Experiment gives SnO2 (P42/mnm) a highest zone-centre phonon of 782 cm⁻¹ (rutile, single crystal, B2g, Raman active).
Q: What does PBEsol give for rutile SnO2 (remark: without LO-TO splitting)?
A: The highest phonon wavenumber at q = 0 (without LO–TO splitting) is 733 cm^-1.

Task: estimate the PET-MAD-S 1.6 (machine-learned potential) result for ordered Ge1.5Si1.5N4 (Pm).
Answer: ΔH_f -0.74 eV per atom

Task: estimate the PBEsol result for FeCoS2 (Imm2).
Answer: ΔH_f -0.43 eV per atom

Q: What does r²SCAN give for Re2AgAl (P4/mmm)?
A: The ΔH_f is 0.53 eV per atom.

When Mn2MgO4 (phase not stated) is measured, the saturation moment per atom is 0.029 μB (4.2 K, approximate).
Task: estimate the vdW-DF-C09 result for Mn2MgO4 (Cmc2_1).
Answer: total magnetic moment per atom 0.00 Bohr magnetons per atom

Q: What does LDA give for ordered Sn0.25Si0.75C (P-43m)?
A: The a is 4.492 angstrom, the density ρ is 4.599 g/cm3, the ⟨d_NN⟩ is 1.925 angstrom, the minimum first-shell coordination distance d_min of Si is 1.902 angstrom and the longest Si bond length in the first coordination shell is 1.902 angstrom.

Task: estimate the r²SCAN result for HfAl2PbO6 (R32).
Answer: volume 10.4 Å³/atom

Task: estimate the MACE-MPA-0 (machine-learned potential) result for 21R-SiC (R3m) (+1% uniaxial strain along [0001], other dimensions held).
Answer: E(ε) − E(0) 1.726 meV per atom and applied uniaxial stress (σ > 0 for tension) 5.196 GPa